First-principles data

Compound, Symmetry, Case, Functional, Remark, Result
V4AlC3 MAX phase, -, -, r2SCAN, -, product of resistivity and electron mean free path along the least favourable axis 45.1 ×10⁻¹⁶ Ω m²
SrAg2In, "P6_3/mmc, #194", -, r2SCAN, "metallic, and in good metals electrons carry most of the heat", bulk/shear modulus ratio 1.86; longitudinal wave velocity 3.12 km/s; transverse sound velocity 1.75 km/s; average speed of sound 1.95 km/s; ΘD 195 K; κ_min 0.42 W m-1 K-1
Sc6AgZn5, Cmmm, -, r2SCAN, -, small-sphere absorption in water over the 400–700 nm range 19 μm²/μm³; small-sphere absorption in water over the 700–1350 nm range 8.5 μm²/μm³
BaPtIn, "C2/m, #12", -, r2SCAN, -, elastic stiffness C46 5.8 GPa
CrRh2Al8, "Immm, #71", -, r2SCAN, -, mean atomic volume 14.7 Å³/atom
Ru2PdPt8, "C2/m, #12", 99Ru Mössbauer resonance, r2SCAN, -, chemical isomer shift of Ru relative to ruthenium metal -0.29 mm/s; Ru quadrupole interaction eQV_zz -0.03 mm/s; zz component of the Ru electric-field-gradient tensor in its principal axis system -0.37 ×10²¹ V/m²; EFG asymmetry parameter η at the Ru site 0.78
MgSiF6, "P-31c, #163", -, r2SCAN, -, mean atoms-in-molecules (AIM) charge on Mg 1.82 e; mean atoms-in-molecules (AIM) charge on Si 3.43 e; mean atoms-in-molecules (AIM) charge on F -0.87 e
CaIr2Zn5, "Immm, #71", -, r2SCAN, -, "lightness (L*) 81; CIELAB red-green coordinate a* -2; CIELAB b* (+ yellow, − blue) 3; C* 3"
PbMn3Br8, "R-3m, #166", -, r²SCAN+U+rVV10 shifted to the HSE06 gap, -, no(589 nm) 2.11; refractive index n in the crystallographic c direction at λ = 589 nm 2.02
CsAg2HgF8, P-1, -, HSE06, -, theoretical energy gap for one spin direction 3.48 eV
orthorhombic langbeinite-type K2Cd2(SO4)3, -, -, r2SCAN, -, number of electrons in occupied 2p states per O atom 5.0; normalized first moment of the occupied O 2p projected density of states about the VBM -2.68 eV
Ho2Ni2Pb, "Cmmm, #65", -, r2SCAN, -, dNN(Ni–Ni) 2.41 Å; NN Ho–Ni separation 2.82 Å; NN Ni–Pb separation 2.83 Å
Cs4InCl5, "I4, #79", -, r²SCAN+rVV10, -, NN In–Cl separation 2.66 Å; NN Cs–Cl separation 3.41 Å
C6H8CoO4, P2/c, -, r²SCAN+rVV10, -, maximum local spin magnetic moment μ_spin within a sphere 2.44 μB; energy change from the most favourable altermagnetic order to the most favourable competing order -1.6 meV per magnetic atom
K2UPuN4, P2/m, -, r²SCAN shifted to the HSE06 gap, -, long-wavelength index of refraction 2.62; ε∞ 6.87; refractive index at 589 nm 3.28; long-wavelength birefringence 0.676; birefringence at a wavelength of 589 nm 1.513; direct-transition absorption onset at α = 1 × 10⁴ cm⁻¹ 1.96 eV
Pd7AsP2, I4/mmm, -, r2SCAN, -, "plasma energy 3.70 eV; RMS Fermi velocity 3.93 ×10⁵ m/s; ρλ 17.0 ×10⁻¹⁶ Ω m²; ħω_p,min 1.54 eV; max. plasma freq. 4.40 eV; ρλ along the most favorable axis 12.1 ×10⁻¹⁶ Ω m²"
Cr2S2IBr, Pmm2, -, r²SCAN+rVV10, -, mean atomic volume 23.9 Å³/atom
Ru5CuAl6, "Immm, #71", -, r2SCAN, -, elastic stiffness C44 131 GPa; elastic stiffness C55 114 GPa; elastic stiffness C66 116 GPa
KErCl4, "C2/c, #15", -, r²SCAN+rVV10, 4f levels left out, distance to the convex hull 54 meV per atom; mass per unit volume 3.03 g/cm^3
BaZn2F6, "P-31m, #162", -, r2SCAN, -, bulk/shear modulus ratio 3.05; longitudinal wave velocity 4.59 km/s; transverse sound velocity 2.19 km/s; average speed of sound 2.46 km/s; ΘD 295 K; κ_min 0.80 W m-1 K-1
Ba4Bi3SbO12, C2/m, -, r2SCAN, -, electron effective mass 0.48 m0
LiAgHgCl4, "Imma, #74", -, r²SCAN shifted to the HSE06 gap, -, long-wavelength index of refraction 1.93; ε∞ 3.74; refractive index at 589 nm 2.02; long-wavelength birefringence 0.028; birefringence at a wavelength of 589 nm 0.055; direct-transition absorption onset at α = 1 × 10⁴ cm⁻¹ 2.84 eV
Cs2Si2S5, "C2/c, #15", -, r²SCAN+rVV10, -, heat of formation -1.21 eV/atom
C13H16N2O5, "P-1, #2", -, r²SCAN+rVV10, -, conduction-band density-of-states effective mass 16 m0; effective DOS Nc (T = 300 K) 1.7e+21 per cm³; energy difference between the first and second conduction bands 0.00 eV; hole effective mass 23 m0; hole density-of-states effective mass 12 m0; effective valence band density of states (300 K) 1e+21 per cm³